DFT results

Zr₂Nb₂Ge₃ (zirconium niobium germanide) (C2/m, no. 12), biaxially strained by +1.5% in the (001) plane by PBEsol → near-Fermi-level density of states (DOS, window half-width ≈ 0.2 eV) 0.451 states/eV per atom, E(ε) − E(0) 6.157 meV/atom, ⟨σ∥⟩ (tension positive) 3.533 GPa
P₄SSc₅ (I4/mmm, no. 139), at p = 6 GPa by LDA → near-Fermi-level density of states (DOS, window half-width ≈ 0.2 eV) 0.202 states/eV per atom
Zr₅Al₂Si₃ (zirconium aluminum silicide) (R3̄m, no. 166) by MS1 → near-Fermi-level density of states (DOS, window half-width ≈ 0.2 eV) 0.481 states/eV per atom
TaBe₂ intermetallic (Fd3̄m, no. 227) by r2SCAN → near-Fermi-level density of states (DOS, window half-width ≈ 0.2 eV) 0.552 states/eV per atom
Nb₂FeZn intermetallic (P4/mmm, no. 123) by OFR2 → near-Fermi-level density of states (DOS, window half-width ≈ 0.2 eV) 0.814 states/eV per atom, mean magnitude of the group velocity on the Fermi surface 3.134 10⁵ m/s
Fe₃Co₄Ni₃ intermetallic (P3m1, no. 156) by HSE06 → near-Fermi-level density of states (DOS, window half-width ≈ 0.2 eV) 0.478 states/eV per atom, electron spin polarization in an energy window around EF -55.87 %, maximum local spin moment 3.059 μ_B
NbRh₂Zn intermetallic (I4/mmm, no. 139), applied [001]–[110] shear of +1.8% by r2SCAN-L → near-Fermi-level density of states (DOS, window half-width ≈ 0.2 eV) 0.393 states/eV per atom, mean magnitude of the group velocity on the Fermi surface 5.421 10⁵ m/s, E(ε) − E(0) 1.514 meV/atom, τ 1.823 GPa
ordered TiS₀.₅Se₁.₅, 2D form by r2SCAN → near-Fermi-level density of states (DOS, window half-width ≈ 0.2 eV) 0.206 states/eV per atom
Ni₃CuAl₂ intermetallic (P3m1, no. 156) by PBEsol → near-Fermi-level density of states (DOS, window half-width ≈ 0.2 eV) 0.715 states/eV per atom, G_Hill 61.37 GPa, Young's modulus (Voigt–Reuss–Hill average) 163.7 GPa, elastic stiffness constant C11 248.6 GPa, elastic stiffness constant C12 117.5 GPa, elastic stiffness constant C13 103.7 GPa
RuW3C2N2 (P3m1) by LDA → near-Fermi-level density of states (DOS, window half-width ≈ 0.2 eV) 0.497 states/eV per atom
HgMnSeTe (P3m1, no. 156), with the lattice vectors of HgZnSeTe by LDA → near-Fermi-level density of states (DOS, window half-width ≈ 0.2 eV) 0.373 states/eV per atom, electron spin polarization in an energy window around EF -67.66 %, maximum local spin moment 4.230 μ_B
Ti₂NiZn₅ intermetallic (I4/mmm, no. 139), biaxially strained by +1% in the (110) plane by v2-sregTM → near-Fermi-level density of states (DOS, window half-width ≈ 0.2 eV) 0.677 states/eV per atom